| Formula | Space group | Case | Method | Remark | Magnetic moment per atom [μB/atom] | measured |
|---|---|---|---|---|---|---|
| rhombohedral AlCo | R-3m | - | GGA-PBEsol | - | 0.29 | - |
| rhombohedral BiRuFe2O6 | R3 | - | PW91 | - | 0.10 | - |
| hexagonal ordered MnSe0.5Te0.5 | P-6m2 | - | GGA-PBEsol | - | 0.00 | - |
| orthorhombic Fe3PtNi8 | Pmmm | +3% equibiaxial strain in (001) | GGA-PBEsol | - | 1.15 | - |
| orthorhombic EuY2ReC7 | Cmcm | - | PBE+U | - | 0.72 | - |
| cubic MnAg | Pm-3m | - | GGA-PBEsol | not the ground state | 2.03 | - |
| orthorhombic Co2Ge | Pnma | - | vdW-DF2 | - | 0.34 | - |
| tetragonal BiFeO2S | P4mm | - | r2SCAN+rVV10 | - | 0.00 | - |
| orthorhombic Ba2MnVO6 | Pmm2 | - | GGA-PBEsol | - | 0.35 | - |
| monoclinic CaMnF5 | C2/c | - | PBE+U | - | 0.00 | - |
| rhombohedral Cr4PbO8 | R-3m | - | PBE+U | - | 0.77 | - |
| tetragonal Fe3CoPtNi | P4mm | - | GGA-PBEsol | - | 1.84 | - |
| RhCo | P-6m2 | +3% biaxial strain in the (0001) plane | DFT-LDA | - | 1.26 | - |
| orthorhombic HgMn2O4 | Fddd | - | r²SCAN | - | 0.00 | - |
| IrCo2 | Immm | +4.5% biaxial strain in the (010) plane | revPBE | - | 0.00 | - |
| Mn2GaSi | Pmn21 | spins ferromagnetic | GGA-PBEsol | - | 1.16 | - |
| trigonal InScMn2O6 | P-3m1 | -3.6% equibiaxial strain in (0001) | GGA-PBEsol | - | 0.71 | - |
| rhombohedral CuCdGe2O6 | R3 | - | DFT-LDA | doubtful: the run may have ended in a false, metastable or unconverged electronic or spin state | 0.00 | - |
| orthorhombic Co2InNi | Cmmm | fixed Co2PdNi cell | PW91 | - | 0.69 | - |
| trigonal RuRh2Co3 | P3m1 | - | PW91 | - | 0.84 | - |
| rhombohedral FePd | R-3m | -3% equibiaxial strain in (10-10) | GGA-PBE | - | 1.62 | unstrained FePd (disordered fcc, Fm-3m): saturation moment per atom 1.5 μB (298 K, atomically disordered) |
| ordered VS0.5Se1.5 | - | freestanding sheet | GGA-PBE | - | 0.31 | - |
| Mo3Fe3AlGe | Pm | +0.8% biaxial strain in the (010) plane | GGA-PBEsol | - | 0.77 | - |
| MnPtNi6 | P4/mmm | - | GGA-PBEsol | - | 0.82 | - |